Computed values

## bare Cu(100) following chlorine adsorption, 7.9 × 10¹⁴ cm⁻² Cl added, removal of one surface atom as Cu(g), cell area 1.01 nm²
rev-vdW-DF2//r2SCAN+rVV10 results
remark: not checked against measurements; an upper bound
E_removal (easiest site found, any ligands from the surface): 3.81 eV

## silicon (100) surface, initially bare with p(2×2) buckled dimers, after adsorption of 6.8 × 10¹⁴ HCl molecules/cm², removal of one surface atom as SiCl4(g), cell area 1.18 nm²
RPBE//r2SCAN+rVV10 results
remark: not checked against measurements; a rebuilt layer, which a real surface needn't reach; an upper bound
E_removal (easiest site found, any ligands from the surface): 1.82 eV

## bare Al(111) following iodine adsorption, 4.8 × 10¹⁴ cm⁻² I added, removal of one surface atom as AlI3(g), cell area 0.83 nm²
rev-vdW-DF2//r2SCAN+rVV10 results
remark: not checked against measurements; an upper bound
E_removal (easiest site found, any ligands from the surface): 1.88 eV

## Si0.5Ge0.5(100)-(2×1), with one H on each dimer atom, after replacing 1.6 H per nm² by I, removal of one surface atom as GeI(g), cell area 1.23 nm²
HSE06//r2SCAN+rVV10 results
remark: not checked against measurements; an upper bound; one random arrangement of the alloy
E_removal (easiest site found, any ligands from the surface): 5.09 eV

## restructured amorphous InGaZnO4 surface bearing OH groups following uptake of 1.7 HCl per nm², removal of one surface atom as ZnCl2(g), cell area 1.16 nm²
r2SCAN+rVV10 results
remark: not checked against measurements; a rebuilt layer, which a real surface needn't reach; an upper bound; one patch of a glass that a learned potential made
E_removal (easiest site found, any ligands from the surface): 4.28 eV

## rearranged form of fluorinated monoclinic HfO2(-111), with F, after replacing 2.3 O per nm² by 2 F each, removal of one surface atom as HfF4(g), 1.31 nm² cell
r2SCAN+rVV10 results
remark: not checked against measurements; a rebuilt layer, which a real surface needn't reach; an upper bound
E_removal (easiest site found, any ligands from the surface): 2.98 eV

## initially bare Pd(111), after adsorbing 5.1 H per nm², removal of one surface atom as Pd(g), 0.79 nm² cell
RPBE//r2SCAN+rVV10 results
remark: not checked against measurements; an upper bound; its electronic state is in doubt; r2SCAN+rVV10's magnetism here may be an artefact
E_removal (easiest site found, any ligands from the surface): 3.91 eV